Q: What does DFT (r2SCAN) give for Nb6PdPt [Pm-3]?
A: The shear elastic modulus is 84.5 GPa, the Young's modulus is 223 GPa, the Poisson's ratio ν is 0.32, the density is 10.3 g/cm3, the bulk modulus is 206 GPa and the universal elastic anisotropy (AU) is 0.73.

Q: What does DFT (r2SCAN) give for IrHfCa [P4/nmm]?
A: The shear elastic modulus is 17.7 GPa, the Young's modulus is 49.0 GPa, the Poisson's ratio ν is 0.39, the density is 9.31 g/cm3, the bulk modulus is 69.9 GPa and the universal elastic anisotropy (AU) is 1.5.

Task: estimate the DFT (r2SCAN) result for SnPtMgLi [F4̄3m].
Answer: shear elastic modulus 44.8 GPa, Young's modulus 117 GPa, Poisson's ratio ν 0.30, density 8.59 g/cm3, bulk modulus 98.6 GPa and universal elastic anisotropy (AU) 2.4

Q: What does DFT (r2SCAN) give for AgCu₂Zr [Fm3̄m]?
A: The shear elastic modulus is 40.4 GPa, the Young's modulus is 110 GPa, the Poisson's ratio ν is 0.37, the density is 8.77 g/cm3, the bulk modulus is 137 GPa and the universal elastic anisotropy (AU) is 2.1.

Task: estimate the DFT (r2SCAN) result for Hf₂N₂Se [P6₃/mmc].
Answer: shear elastic modulus 77.9 GPa, Young's modulus 203 GPa, Poisson's ratio ν 0.30, density 10.3 g/cm3, bulk modulus 169 GPa and universal elastic anisotropy (AU) 0.13

Q: What does DFT (r2SCAN) give for PtK₂RbO₂ [Pnnm]?
A: The shear elastic modulus is 13.4 GPa, the Young's modulus is 34.4 GPa, the Poisson's ratio ν is 0.28, the density is 4.66 g/cm3, the bulk modulus is 25.4 GPa and the universal elastic anisotropy (AU) is 1.7.

Task: estimate the DFT (r2SCAN) result for ZnIr₃B₂ [Pmma].
Answer: shear elastic modulus 99.9 GPa, Young's modulus 264 GPa, Poisson's ratio ν 0.32, density 15.6 g/cm3, bulk modulus 243 GPa and universal elastic anisotropy (AU) 1.1

Task: estimate the DFT (r2SCAN) result for CsK2Sc(PO4)2 [P-3m1].
Answer: shear elastic modulus 41.4 GPa, Young's modulus 103 GPa, Poisson's ratio ν 0.25, density 3.59 g/cm3, bulk modulus 62.9 GPa and universal elastic anisotropy (AU) 1.1

Q: What does DFT (r2SCAN) give for TiAlGe [Cmcm]?
A: The shear elastic modulus is 83.6 GPa, the Young's modulus is 203 GPa, the Poisson's ratio ν is 0.21, the density is 5.20 g/cm3, the bulk modulus is 116 GPa and the universal elastic anisotropy (AU) is 0.61.

Task: estimate the DFT (r2SCAN) result for Ag₃YP₂S₈ [C2/c].
Answer: shear elastic modulus 12.1 GPa, Young's modulus 32.8 GPa, Poisson's ratio ν 0.36, density 3.89 g/cm3, bulk modulus 39.1 GPa and universal elastic anisotropy (AU) 1.7

Task: estimate the r²SCAN+rVV10 result for Ag₅AsSe₄ [P1].
Answer: shear elastic modulus 10.4 GPa, Young's modulus 28.3 GPa, Poisson's ratio ν 0.36, density 6.95 g/cm3, bulk modulus 30.9 GPa and universal elastic anisotropy (AU) 1.6

Q: What does DFT (r2SCAN) give for IrAgS₂ [R3̄m]?
A: The shear elastic modulus is 29.0 GPa, the Young's modulus is 79.9 GPa, the Poisson's ratio ν is 0.38, the density is 7.71 g/cm3, the bulk modulus is 106 GPa and the universal elastic anisotropy (AU) is 4.9.